First-principles data

Compound & System & Functional & Remark & Result \\
\hline
bare bixbyite Y2O3(111) & Cl atom (in Cl3Hf; bonded to Hf, and to Y of the surface; one of 2 alike) of reacted HfCl4 (split into Cl3Hf (on O and Y) and Cl (on Y)), coverage 0.52 per nm² & r2SCAN ΔSCF on r2SCAN+rVV10 geometries & not checked against measurements; other products may be lower & Cl 2p3/2 XPS chemical shift referenced to the Cl atom bonded to Hf in the free HfCl$_{4}$ molecule -3.26 eV; initial-state term of ΔE$_{B}$(Cl 2p3/2) relative to Cl attached to Hf in HfCl$_{4}$ gas -2.25 eV; final-state relaxation contribution to the Cl 2p3/2 chemical shift from chlorine bonded to hafnium in the free HfCl$_{4}$ molecule -1.01 eV \\
α-cristobalite SiO2(101) with 4.9 single silanols per nm² & Cl atom (in Cl2H2O2V; bonded to V) of the adsorbed product of the step O-VOCl2* + H2O → O-VCl2(OH)2* (earlier: VOCl3 binds at O-H and loses Cl as HCl), coverage 0.61 per nm² & r2SCAN ΔSCF on r2SCAN+rVV10 geometries & not checked against measurements; the product may have lower forms & Cl 2p3/2 XPS chemical shift referenced to the Cl atom bonded to V in the free VOCl$_{3}$ molecule -1.04 eV; initial-state term of ΔE$_{B}$(Cl 2p3/2) relative to Cl attached to V in VOCl$_{3}$ gas -0.17 eV; final-state relaxation contribution to the Cl 2p3/2 chemical shift from chlorine bonded to vanadium in the free VOCl$_{3}$ molecule -0.87 eV \\
clean cubic TaN(100) in a distorted geometry & Cl atom (bonded to Ta of the surface; one of 2 alike) of reacted GeCl4 (split into Cl2Ge (on Ta) and 2 × Cl (on Ta)), adsorbed at a surface density of 0.65 × 10¹⁴ per cm² & PBEsol ΔSCF on r2SCAN+rVV10 geometries & not checked against measurements; the thin slab distorts; the surface is metastable, as it has a lower form; the slab is probably too thin, so it may be 0.4 eV off; other products may be lower & BE(Cl 2p3/2) + Φ(adsorbate-free surface) − BE(Cl 2p3/2, Cl bonded to Ge in GeCl$_{4}$ gas) -4.66 eV \\
clean GaN(10$\bar{1}$0) & Cl atom (bonded to Ga of the surface) of reacted SiCl4 (split into Cl3Si (on Ga and N) and Cl (on Ga)), adsorbed at a surface density of 1.01 × 10¹⁴ per cm² & r2SCAN ΔSCF on r2SCAN+rVV10 geometries & not checked against measurements; other products may be lower & Cl 2p3/2 XPS chemical shift referenced to the Cl atom bonded to Si in the free SiCl$_{4}$ molecule -3.38 eV; initial-state term of ΔE$_{B}$(Cl 2p3/2) relative to Cl attached to Si in SiCl$_{4}$ gas -1.65 eV; final-state relaxation contribution to the Cl 2p3/2 chemical shift from chlorine bonded to silicon in the free SiCl$_{4}$ molecule -1.73 eV \\
clean (111) surface of platinum & Cl atom (in Cl3Si; bonded to Si; one of 3 alike) of the adsorbed product of the step SiCl4 → SiCl3* + Cl*, adsorbed at a surface density of 0.94 × 10¹⁴ per cm² & r2SCAN ΔSCF on r2SCAN+rVV10 geometries & not checked against measurements; the program warned about the relaxation's electronic state; the product may have lower forms & BE(Cl 2p3/2) + Φ(adsorbate-free surface) − BE(Cl 2p3/2, Cl bonded to Si in SiCl$_{4}$ gas) -2.25 eV; Cl 2p3/2 BE shift, initial-state part (adsorbate-free surface WF added, reference: Cl bonded to Si in gas-phase SiCl$_{4}$) 0.04 eV; Cl 2p3/2 BE shift due to final-state effects, referenced to Cl bound to Si in SiCl$_{4}$ vapor (WF of the adsorbate-free surface added to the BE) -2.29 eV \\
H-terminated Si$_{0.5}$Ge$_{0.5}$(100)-(2×1) (one H per dimer atom) & Cl atom (in Cl3Zr; bonded to Zr; one of 3 alike) of the adsorbed product of the step Si-H* + ZrCl4 → Si-ZrCl3* + HCl, adsorbed at a surface density of 0.82 × 10¹⁴ per cm² & PBEsol ΔSCF on r2SCAN+rVV10 geometries & not checked against measurements; one random arrangement of the alloy; the product may have lower forms & Cl 2p3/2 XPS chemical shift referenced to the Cl atom bonded to Zr in the free ZrCl$_{4}$ molecule -2.07 eV \\
hydroxylated α-Al$_{2}$O$_{3}$(0001) substrate with 5.1 × 10¹⁴ terminal and 5.1 × 10¹⁴ bridging OH groups per cm² & Cl atom (bonded to Al of the surface) of reacted SiMe3Cl (split into C3H9Si (on O) and Cl (on Al)), adsorbed at a surface density of 0.73 × 10¹⁴ per cm² & PBEsol ΔSCF on r2SCAN+rVV10 geometries & not checked against measurements; other products may be lower & shift in chlorine 2p3/2 binding energy from that of chlorine bonded to silicon in trimethylchlorosilane (TMCS) vapor -0.37 eV \\
clean (111) surface of rhodium & Cl atom (bonded to Si, and to Rh of the surface; one of 3 alike) of intact adsorbed SiHCl3, adsorbed at a surface density of 1.01 × 10¹⁴ per cm² & PBEsol ΔSCF on r2SCAN+rVV10 geometries & not checked against measurements; at best metastable, as a reacted form is lower & BE(Cl 2p3/2) + Φ(adsorbate-free surface) − BE(Cl 2p3/2, Cl bonded to Si in SiHCl$_{3}$ gas) -1.03 eV \\
bare monoclinic HfO2(001) & Cl atom (bonded to B, and to 2 Hf of the surface; one of 2 alike) of intact adsorbed BCl3, coverage 0.95 per nm² & HSE06 ΔSCF on r2SCAN+rVV10 geometries & not checked against measurements; the surface is metastable, as it has a lower form; at best metastable, as a reacted form is lower; a bond of the surface opens & Cl 2p3/2 XPS chemical shift referenced to the Cl atom bonded to B in the free BCl$_{3}$ molecule -1.66 eV \\
bare AlN(10-10) & Cl atom (in Cl3Ti; bonded to Ti) of the adsorbed product of the step TiCl4 → TiCl3* + Cl*, coverage 1.08 per nm² & HSE06 ΔSCF on r2SCAN+rVV10 geometries & not checked against measurements; the product may have lower forms & Cl 2p3/2 XPS chemical shift referenced to the Cl atom bonded to Ti in the free TiCl$_{4}$ molecule -3.12 eV \\
clean (0001) surface of cobalt & Cl atom (bonded to 3 Co of the surface) of reacted WOCl4 (split into Cl3OW (on Co) and Cl (on Co)), adsorbed at a surface density of 1.19 × 10¹⁴ per cm² & r2SCAN ΔSCF on r2SCAN+rVV10 geometries & not checked against measurements; other products may be lower & BE(Cl 2p3/2) + Φ(adsorbate-free surface) − BE(Cl 2p3/2, Cl bonded to W in WOCl$_{4}$ gas) -2.41 eV; Cl 2p3/2 BE shift, initial-state part (adsorbate-free surface WF added, reference: Cl bonded to W in gas-phase WOCl$_{4}$) 0.17 eV; Cl 2p3/2 BE shift due to final-state effects, referenced to Cl bound to W in WOCl$_{4}$ vapor (WF of the adsorbate-free surface added to the BE) -2.58 eV \\
bare diamond(100) with an (2×1) reconstruction of symmetric dimers & Cl atom (bonded to C of the surface) of reacted SiCl4 (split into Cl3Si (on C) and Cl (on C)), adsorbed at a surface density of 0.99 × 10¹⁴ per cm² & PBEsol ΔSCF on r2SCAN+rVV10 geometries & not checked against measurements; other products may be lower & Cl 2p3/2 XPS chemical shift referenced to the Cl atom bonded to Si in the free SiCl$_{4}$ molecule -1.61 eV \\
Ir(111), with a quarter layer of O in fcc hollows (2×2) & Cl atom (in Cl4Mo; bonded to Mo, and to Ir of the surface; Cl-Mo 2.81 Å, Cl-surface Ir 2.40 Å) of reacted MoCl5 (split into Cl4Mo (on Ir and O) and Cl (on Ir)), coverage 0.98 per nm² & PBEsol ΔSCF on r2SCAN+rVV10 geometries & not checked against measurements; other products may be lower & BE(Cl 2p3/2) + Φ(adsorbate-free surface) − BE(Cl 2p3/2, Cl bonded to H in HCl gas) -3.99 eV \\
clean MgO(100) & Cl atom (in Cl3Si; bonded to Si, and to Mg of the surface; Cl-Si 2.07 Å, Cl-surface Mg 2.68 Å) of the adsorbed product of the step Si2Cl6 → SiCl3* + SiCl3* (SiCl3 = trichlorosilyl), adsorbed at a surface density of 0.71 × 10¹⁴ per cm² & HSE06 ΔSCF on r2SCAN+rVV10 geometries & not checked against measurements; the product may have lower forms & Cl 2p3/2 XPS chemical shift referenced to the Cl atom bonded to Si in the free Si$_{2}$Cl$_{6}$ molecule -1.54 eV \\
bare GaAs(110) & Cl atom (bonded to Ga of the surface) of reacted SiHCl3 (split into Cl2HSi (on As) and Cl (on Ga)), coverage 0.74 per nm² & HSE06 ΔSCF on r2SCAN+rVV10 geometries & not checked against measurements; other products may be lower & Cl 2p3/2 XPS chemical shift referenced to the Cl atom bonded to Si in the free SiHCl$_{3}$ molecule -3.78 eV \\
fluorinated wurtzite ZnO(10$\bar{1}$0) slab, 11.9 F per nm² & Cl atom (in ClH2Si; bonded to Si) of reacted SiH2Cl2 (split into ClFH2Si (with F from the slab, with no bond to the surface) and Cl (on Zn)), adsorbed at a surface density of 0.75 × 10¹⁴ per cm² & PBEsol ΔSCF on r2SCAN+rVV10 geometries & not checked against measurements; the surface is metastable, as it has a lower form; other products may be lower & Cl 2p3/2 XPS chemical shift referenced to the Cl atom bonded to Si in the free SiH$_{2}$Cl$_{2}$ molecule -0.33 eV \\
hydroxyl-covered monoclinic ZrO$_{2}$($\bar{1}$11) with a bridging OH density of 4.5 × 10¹⁴ cm⁻² & Cl atom (bonded to Hf, and to Zr of the surface; accepting an H bond from O; one of 2 alike) of intact adsorbed HfCp2Cl2, adsorbed at a surface density of 0.75 × 10¹⁴ per cm² & HSE06 ΔSCF on r2SCAN+rVV10 geometries & not checked against measurements; partly dissociated, with a bond stretched by over 18%; at best metastable, as a reacted form is lower; a bond of the surface opens & core-level Cl 2p3/2 binding-energy shift (relative to Cl bonded to Hf in gaseous HfCp2Cl2) -0.71 eV \\
clean NiSi(010) slab (Miller indices referred to the Pnma cell with b shortest) & Cl atom (bonded to Si of the surface; one of 2 alike) of intact adsorbed InCl3, adsorbed at a surface density of 0.89 × 10¹⁴ per cm² & RPBE ΔSCF on r2SCAN+rVV10 geometries & not checked against measurements; the thin slab distorts; the surface is metastable, as it has a lower form; partly dissociated, with a bond stretched by over 18%; at best metastable, as a reacted form is lower & BE(Cl 2p3/2) + Φ(adsorbate-free surface) − BE(Cl 2p3/2, Cl bonded to In in InCl$_{3}$ gas) -2.40 eV \\
adsorbate-free Si(100) with buckled Si-Si dimers in a p(2×2) arrangement & Cl atom (in Cl4Ta; bonded to Ta; one of 3 alike) of reacted TaCl5 (split into Cl4Ta (on Si) and Cl (on Si)), adsorbed at a surface density of 0.85 × 10¹⁴ per cm² & PBEsol ΔSCF on r2SCAN+rVV10 geometries & not checked against measurements; other products may be lower; less sure, as electrons probably drifted into a level that the hole pulls down & Cl 2p3/2 CLS relative to gas-phase TaCl$_{5}$ (Cl bonded to Ta, averaged over 5 atoms) -1.92 eV \\
clean (111) surface of aluminum & Cl atom (in Cl4Ta; bonded to Ta, and to Al of the surface; one of 2 alike) of the adsorbed product of the step TaCl5 → TaCl4* + Cl*, adsorbed at a surface density of 0.91 × 10¹⁴ per cm² & RPBE ΔSCF on r2SCAN+rVV10 geometries & not checked against measurements; the product may have lower forms & ΔE$_{B}$(Cl 2p3/2) + Φ(adsorbate-free surface), relative to the average over 5 Cl bonded to Ta in gaseous TaCl$_{5}$ -2.78 eV \\
bare (110) surface of rutile TiO$_{2}$ & Cl atom (bonded to Ti of the surface) of reacted MoO2Cl2 (split into ClMoO2 (on O and Ti) and Cl (on Ti)), adsorbed at a surface density of 0.87 × 10¹⁴ per cm² & PBEsol ΔSCF on r2SCAN+rVV10 geometries & not checked against measurements; other products may be lower & Cl 2p3/2 XPS chemical shift referenced to the Cl atom bonded to Mo in the free MoO$_{2}$Cl$_{2}$ molecule -2.67 eV \\
W(110)-(2×1) with 0.5 ML of O in threefold hollow sites & Cl atom (in Cl3Hf; bonded to Hf) of the adsorbed product of the step HfCl4 → HfCl3* + Cl*, adsorbed at a surface density of 0.88 × 10¹⁴ per cm² & r2SCAN ΔSCF on r2SCAN+rVV10 geometries & not checked against measurements; the product may have lower forms & BE(Cl 2p3/2) + Φ(adsorbate-free surface) − BE(Cl 2p3/2, Cl bonded to Hf in HfCl$_{4}$ gas) -1.97 eV; Cl 2p3/2 BE shift, initial-state part (adsorbate-free surface WF added, reference: Cl bonded to Hf in gas-phase HfCl$_{4}$) -0.24 eV; Cl 2p3/2 BE shift due to final-state effects, referenced to Cl bound to Hf in HfCl$_{4}$ vapor (WF of the adsorbate-free surface added to the BE) -1.73 eV \\
(0001)-oriented β-Si$_{3}$N$_{4}$ with surface concentrations of 6.0 × 10¹⁴ OH/cm² and 6.0 × 10¹⁴ NH/cm² & Cl atom (bonded to B; one of 2 alike) of intact adsorbed BCl3, adsorbed at a surface density of 0.67 × 10¹⁴ per cm² & PBEsol ΔSCF on r2SCAN+rVV10 geometries & not checked against measurements; the surface is metastable, as it has a lower form; a bond of the surface opens & Cl 2p3/2 XPS chemical shift referenced to the Cl atom bonded to B in the free BCl$_{3}$ molecule -2.69 eV \\
bare Cu(111) & Cl atom (bonded to Al; Cl-Al 2.18 Å) of intact adsorbed Al2Cl6, coverage 1.14 per nm² & PBEsol ΔSCF on r2SCAN+rVV10 geometries & not checked against measurements; partly dissociated, with a bond stretched by over 18%; at best metastable, as a reacted form is lower & BE(Cl 2p3/2) + Φ(adsorbate-free surface) − BE(Cl 2p3/2, Cl bonded to Al in Al$_{2}$Cl$_{6}$ gas) -2.81 eV \\
clean (110) surface of molybdenum & Cl atom (in Cl2W; bonded to W) of reacted WCl6 (split into Cl2W (on Mo) and 4 × Cl (on Mo)), adsorbed at a surface density of 0.89 × 10¹⁴ per cm² & r2SCAN ΔSCF on r2SCAN+rVV10 geometries & not checked against measurements; other products may be lower & BE(Cl 2p3/2) + Φ(adsorbate-free surface) − BE(Cl 2p3/2, Cl bonded to W in WCl$_{6}$ gas) -2.63 eV; Cl 2p3/2 BE shift, initial-state part (adsorbate-free surface WF added, reference: Cl bonded to W in gas-phase WCl$_{6}$) -0.87 eV; Cl 2p3/2 BE shift due to final-state effects, referenced to Cl bound to W in WCl$_{6}$ vapor (WF of the adsorbate-free surface added to the BE) -1.76 eV \\
clean (0001) surface of ruthenium & Cl atom (bonded to 3 Ru of the surface) of the adsorbed product of the step SiCl4 → SiCl3* + Cl*, adsorbed at a surface density of 0.99 × 10¹⁴ per cm² & r2SCAN ΔSCF on r2SCAN+rVV10 geometries & not checked against measurements; the product may have lower forms & BE(Cl 2p3/2) + Φ(adsorbate-free surface) − BE(Cl 2p3/2, Cl bonded to Si in SiCl$_{4}$ gas) -2.82 eV; Cl 2p3/2 BE shift, initial-state part (adsorbate-free surface WF added, reference: Cl bonded to Si in gas-phase SiCl$_{4}$) 0.58 eV; Cl 2p3/2 BE shift due to final-state effects, referenced to Cl bound to Si in SiCl$_{4}$ vapor (WF of the adsorbate-free surface added to the BE) -3.40 eV \\
clean TiN(100) & Cl atom (in Cl3Ti; bonded to Ti, and to Ti of the surface; one of 3 alike) of the adsorbed product of the step TiCl4 → TiCl3* + Cl*, adsorbed at a surface density of 0.86 × 10¹⁴ per cm² & RPBE ΔSCF on r2SCAN+rVV10 geometries & not checked against measurements; not fully relaxed in its magnetic state; the product may have lower forms & BE(Cl 2p3/2) + Φ(adsorbate-free surface) − BE(Cl 2p3/2, Cl bonded to Ti in TiCl$_{4}$ gas) -3.99 eV \\
clean (0001) surface of titanium & Cl atom (bonded to 3 Ti of the surface) of the adsorbed product of the step WCl5 → WCl4* + Cl*, adsorbed at a surface density of 0.84 × 10¹⁴ per cm² & RPBE ΔSCF on r2SCAN+rVV10 geometries & not checked against measurements; the product may have lower forms & BE(Cl 2p3/2) + Φ(adsorbate-free surface) − BE(Cl 2p3/2, Cl bonded to H in HCl gas) -3.42 eV \\
bare In0.5Ga0.5As(110) & Cl atom (in Cl5Si2; bonded to Si; one of 5 alike) of reacted Si2Cl6 (split into Cl5Si2 (on As) and Cl (on Ga)), coverage 0.69 per nm² & HSE06 ΔSCF on r2SCAN+rVV10 geometries & not checked against measurements; the alloy is an ordered stand-in; other products may be lower & Cl 2p3/2 XPS chemical shift referenced to the Cl atom bonded to Si in the free Si$_{2}$Cl$_{6}$ molecule -1.33 eV \\
OH-terminated amorphous Ta$_{2}$O$_{5}$ (4.7 OH nm⁻²) & Cl atom (in Cl3Ti; bonded to Ti; accepting an H bond from O; one of 3 alike) of the adsorbed product of the step O-H* + TiCl4 → O-TiCl3* + HCl, adsorbed at a surface density of 0.79 × 10¹⁴ per cm² & HSE06 ΔSCF on r2SCAN+rVV10 geometries & not checked against measurements; one small patch, and a learned potential made the glass; the surface is metastable, as it has a lower form; the product may have lower forms & Cl 2p3/2 XPS chemical shift referenced to the Cl atom bonded to Ti in the free TiCl$_{4}$ molecule -2.85 eV \\